Calculated properties

DFT-r2SCAN gives S substituting for Se in a sheet of TaSe2 (1 in 24) a work function of 5.62 eV.
DFT-r2SCAN predicts that a (11-20) slab of LaAu2ZnGa2 intermetallic (P-3m1) (film thickness 4.4 Å) has a work function of 4.22 eV.
r2SCAN+SOC gives the (100) surface of LaPdGeN (P4/nmm) (3.9 Å film) (remark: doubtful) a work function of 2.81 eV.
r2SCAN+SOC gives a (110) slab of Sr2AgZn intermetallic (P4/mmm) (film thickness 5.4 Å) a work function of 2.57 eV.
r2SCAN+SOC predicts that a (110) slab of tantalum niobium tungsten carbide (Ta2NbWC4) (P4mm) (film thickness 6.6 Å) has a work function of 3.65 eV.
DFT-PBEsol predicts that a (100) film of AuGeTe4 (about 10 Å thick (on the ordered crystal's own axes)) has a work function of 4.83 eV.
HISS predicts that the (110) surface of Heusler YCu2In (Fm-3m) (4.6 Å film) has a work function of 3.38 eV.
r2SCAN+D3(BJ) gives a (010) slab of Ba2Ag2Sn intermetallic (C2/c) (film thickness 9.4 Å) a work function of 2.69 eV.
DFT-r2SCAN gives a (100) slab of vanadium germanide (V5Ge) (Cmmm) (film thickness 10.3 Å) a work function of 4.90 eV.
r2SCAN+D3(BJ)-ATM predicts that an atomically thin sheet of PdNb2S4Se2 (C2/m) (number of layers: 1) has a work function of 5.44 eV.
DFT-HSE06 gives the (110) surface of VRh (P4/mmm) (9.5 Å film) a work function of 4.49 eV.
AM05 gives a thin film exposing the (111) face of YSn3 intermetallic (approx. thickness 11 Å, Ga instead of the outermost Sn) a work function of 3.51 eV.